Computed values

KZn(HPO₄)(H₂PO₄)·H₂O (space group P1̄, no. 2) by DFT (r2SCAN) → electronic band gap at the r2SCAN level without SOC 5.25 eV
C₄H₃FN₂O₂ (space group P2₁/c, no. 14) by r2SCAN+rVV10 → energy above the ground-state hull 178 meV atom⁻¹, crystal binding energy relative to isolated atoms 5.10 eV per atom, D_calc 1.94 g/cm3
NbMnRuGe (space group F4̄3m, no. 216) by DFT (r2SCAN) → λ at the reflectance dip 440 nm, R at the reflectance dip 54 %
La₄BiAsS₂ (space group P2/m, no. 10) by r2SCAN+rVV10 → La–S nearest-neighbor distance 2.96 angstrom, La–As nearest-neighbor distance 3.07 angstrom, La–Bi nearest-neighbor distance 3.18 angstrom
Cu5ZnSi (space group Cmcm) by DFT (r2SCAN) → unscreened plasma energy of the conduction electrons 5.94 eV, minimum Drude plasma frequency over polarization directions 5.13 eV, lowest plasmon energy ħω_pl 14.90 eV, negative of the ratio of the real to the imaginary part of the permittivity at 633 nm 0.42, solar energy absorption of an opaque layer 32 %, luminous transmittance T_lum for a 10 nm thin film 22 %
Sc₂CoNi₃ (space group P6₃/mmc, no. 194) by r2SCAN + spin-orbit coupling → MAE per unit volume 0.53 MJ/m³, E_MAE 0.27 meV per magnetic atom
Y₆PtSe₂S₃ (space group C2/m, no. 12) by DFT (r2SCAN) → Y 4d projected DOS at the Fermi level (states/eV per Y atom) 0.69, Pt 5d projected DOS at the Fermi level (states/eV per Pt atom) 0.13, Se 4p projected DOS at the Fermi level (states/eV per Se atom) 0.071, S 3p projected DOS at the Fermi level (states/eV per S atom) 0.081
Ba₃ScGa₂O₈ (space group C2/m, no. 12) by DFT (r2SCAN) → onset of opposite-spin states below the top of the valence band 0.01 eV, energy of the other spin channel's band edge above the conduction band minimum 3.19 eV
Cu6TaVS8 (space group P-4m2) by DFT (r2SCAN) → electron band mass 2.10 m0
La₂WO₆ (space group P2₁2₁2₁, no. 19) by hybrid DFT (HSE06) → calculated band gap Eg 4.86 eV
Ta₄GaSi (space group P4/mcc, no. 124) by DFT (r2SCAN) → DOS(EF) (with SOC) 0.54 per eV per atom
La3CF5 (space group C2/c) by DFT (r2SCAN) → G 38.7 GPa, modulus of elasticity in tension 101 GPa, Poisson's ratio σ 0.30, D_calc 5.62 g/cm3, inverse volume compressibility 86.2 GPa, universal anisotropy index (5G_V/GR + KV/KR − 6) 0.07
Tl₂Pb₇ (space group P3̄1m, no. 162) by DFT (r2SCAN) → density of electronic states at εF 0.45 per eV per atom
Rb₂SrThO₄ (space group P2/m, no. 10) by DFT (r2SCAN) → energy separation ΔE to the next valence band 0.27 eV
BaPd₂SnSe₄ (space group I4̄2m, no. 121) by r2SCAN+rVV10 → lightness (L*) 63, CIELAB a* (+ red, − green) -2, b* (CIELAB color) 7, CIE 1976 a,b chroma 7
C22H20Br2N4O6S2 (space group P-1) by r2SCAN+rVV10 → hole eff. mass (2° from [101̄]) 2.2 m0
Ti₂RhGe₂ (space group P4/mbm, no. 127) by DFT (r2SCAN) → mean Ti Bader volume 10.9 Å^3, mean Rh Bader volume 20.3 Å^3, mean Ge Bader volume 17.6 Å^3
SrMg₂NiF₈ (space group Cmmm, no. 65) by r2SCAN+U → Mg–F nearest-neighbor distance 1.95 angstrom, Ni–F nearest-neighbor distance 2.00 angstrom, Sr–F nearest-neighbor distance 2.33 angstrom
Gd₃Sn₇ (space group Cmmm, no. 65) by DFT (r2SCAN) → magnetic moment 0.00 μB/atom
Mg₂As (space group I4/mmm, no. 139) by DFT (r2SCAN) → bulk modulus B 61 GPa
Rb₂YOs₃O₁₂ (space group R3̄m, no. 166) by DFT (r2SCAN) → calculated band gap Eg 0.00 eV
CH5PO3N2 (space group P-1) by r2SCAN+rVV10 shifted to the HSE06 gap → RI (long-wavelength limit) 1.65, electronic part of the relative permittivity (εel) 2.71, index of refraction n for 589 nm light 1.67, birefringence Δn at long wavelengths 0.238, optical anisotropy Δn (589 nm) 0.254, Vd 49
AgZnGa₂ (space group Pmna, no. 53) by DFT (r2SCAN) → Drude plasma frequency 7.75 eV, Fermi velocity vF (rms) 11.5 ×10⁵ m/s, figure of merit ρ0λ 9.97 ×10⁻¹⁶ Ω m², smallest principal plasma frequency 7.36 eV, plasma frequency along the direction where it is highest 8.45 eV, resistivity scaling figure of merit ρλ for the best axis 8.95 ×10⁻¹⁶ Ω m²
Y2Zr2S7 (space group Imm2) by DFT (r2SCAN) (remark: elastically unstable) → C44 -8.4 GPa, C55 59.5 GPa, C66 40.7 GPa
RuPd₃As₂ (space group Ibam, no. 72) by DFT (r2SCAN) → Pd–As nearest-neighbor distance 2.40 angstrom, Ru–As nearest-neighbor distance 2.40 angstrom
KB₃H₈ (potassium octahydrotriborate) (space group P2₁/m, no. 11) by DFT (r2SCAN) → K 3p electron count per atom (filled states) 6.0, mean energy of the filled potassium 3p states measured from the valence band edge -11.63 eV, B 2p electron count per atom (filled states) 2.6, mean energy of the filled boron 2p states measured from the valence band edge -2.04 eV, H 1s electron count per atom (filled states) 0.9, mean energy of the filled hydrogen 1s states measured from the valence band edge -2.72 eV
RbCdNpTe₃ (space group P2₁/m, no. 11) by r2SCAN+rVV10 → V/N 37.8 Å^3/atom
Sr₂ScO₃Br (space group P4/nmm, no. 129) by r2SCAN+rVV10 → energy separation ΔE to the next valence band 0.00 eV
NiI2F2 (space group Cmmm) by r2SCAN+U+rVV10 → Ni–F nearest-neighbor distance 1.81 angstrom, Ni–I nearest-neighbor distance 2.78 angstrom
Cs₂RbInAs₂ (space group Ibam, no. 72) by r2SCAN+rVV10 shifted to the HSE06 gap → calculated energy difference ΔE (absorption onset minus band gap) 0.28 eV, absorption threshold for vertical transitions at α = 10 μm⁻¹ 2.20 eV, α at 589 nm (direct transitions only) 7.8 per μm, ideal solar cell efficiency for a 0.5 μm thick absorber with direct absorption only 24.8 %
Pt₅Be₄Zn (space group P4/mmm, no. 123) by DFT (r2SCAN) → intensity reflection coefficient at 450 nm 50 %, intensity reflection coefficient at 550 nm 58 %, intensity reflection coefficient at 633 nm 61 %, intensity reflection coefficient at 650 nm 61 %
Al₂Am₂SiO₇ (space group P2₁, no. 4) by DFT (r2SCAN) → heat of formation -3.15 eV per atom